* Tl₂HfSe₃ [P2₁/m]: r2SCAN+rVV10 electron DOS mass 1.91 mₑ, lightest principal electron mass 0.31 mₑ, largest principal value of the conduction-band effective mass tensor 9.01 mₑ, energy of the next band above the CBM at the same k-point, relative to the CBM 0.33 eV, density of states effective mass of holes m_dh 0.47 mₑ, minimum eigenvalue of the hole effective-mass tensor 0.14 mₑ
* Pd₅HgSb [P4/mmm]: DFT (r2SCAN) ΔH_f -0.3 eV/atom